Calculated properties

With DFT-PBEsol, we obtain for the band of the antisymmetric C-H stretch of CH3 bonded to C (mixed with the C-H stretch of CH2 bonded to C and N; 13 modes per cell) at the reacting site after the step O-H* + Hf(NEt2)4 → O-Hf(NEt2)3* + HNEt2 on OH-terminated α-cristobalite SiO2(101) with 4.9 single Si-OH groups per nm² (1.6 nm² cell) (remark: not checked against measurements; the product may have lower forms; rough, from few k-points) an in-plane infrared intensity Ix + Iy per cell of 200 km/mol.
With rev-vdW-DF2, we obtain for the band of the twist of CH2 bonded to C and Ir (mixed with the wag of CH2 bonded to C and Ir; wag of CH2 bonded to two C; one mode per cell) at the reacting site after the step Ru(EtCp)2 → C14H17Ru* + H* (Ru(EtCp)2 dissociates at a C-H bond of an ethyl's CH3) on bare Ir(111) surface (1.0 nm² cell) (remark: not checked against measurements; the product may have lower forms) an absolute IR intensity A per cell (E-field perpendicular to the surface) of 0.4 km/mol.
Calculations on the band of the rock of NH2 bonded to Si (3 modes per cell) at the reacting site before the step N-H* + Ru(EtCp)(dmpd) → N-Ru(EtCp)* + Hdmpd (dmpd = 2,4-dimethylpentadienyl) on β-phase Si3N4 (0001) surface with areal densities of 6.0 NH2/nm² and 6.0 NH/nm² (1.5 nm² cell) with DFT-PBEsol (remark: not checked against measurements) yield an absolute IR intensity A per cell (E-field perpendicular to the surface) of 3.4 km/mol.
Calculations on the band of the Si-O stretch of O bonded to Si and two Zr (mixed with the skeletal bend at Si bonded to three C and O; one mode per cell) at the reacting site after the step O-H* + SiMe3(NMe2) → O-SiMe3* + HNMe2 on hydroxylated m-ZrO2(001) (7.5 μ-OH per nm²) (1.1 nm² cell) with DFT-PBEsol (remark: not checked against measurements; the product may have lower forms; rough, from few k-points) yield an in-plane infrared intensity Ix + Iy per cell of 100 km/mol.
With DFT-PBEsol, we obtain for the band of the symmetric C-H stretch of CH3 bonded to Si (3 modes per cell) at the reacting site after the step SiMe3(NMe2) → SiMe3* + NMe2* on bare GaAs(110) (1.4 nm² cell) (remark: not checked against measurements; the product may have lower forms; rough, from few k-points) an in-plane infrared intensity Ix + Iy per cell of 46 km/mol.
Calculations on the band of the rock of CH3 bonded to Si (mixed with the antisymmetric Si-C stretch of CH3 bonded to Si; the 2nd highest in wavenumber of 3 such; 2 modes per cell) at the reacting site after the step SiMe3(NMe2) → SiMe3* + NMe2* on bare Al(111) surface (1.1 nm² cell) with r2SCAN+rVV10 (remark: not checked against measurements; the product may have lower forms) yield an absolute IR intensity A per cell (E-field perpendicular to the surface) of 0.2 km/mol.
Calculations on the band of the bend of GeH bonded to Si (one mode per cell) at the reacting site after the step GeH3* → GeH* + H2(g) (at two bonded surface atoms (Si-GeH3 and Si-H)) on otherwise hydrogen-covered silicon (110) face (1.3 nm² cell) with DFT-PBEsol (remark: not checked against measurements; the product may have lower forms) yield an absolute IR intensity A per cell (E-field perpendicular to the surface) of 0.9 km/mol.
With DFT-PBEsol, we obtain for the band of the symmetric Pt-C stretch of CH3 bonded to Pt (one mode per cell) at the reacting site after the step Pt(MeCp)Me3 → C9H15Pt* + H* (Pt(MeCp)Me3 dissociates at a C-H bond of the ring's methyl) on bare Ru(0001) surface (1.0 nm² cell) (remark: not checked against measurements; the product may have lower forms) an absolute IR intensity A per cell (E-field perpendicular to the surface) of 10 km/mol.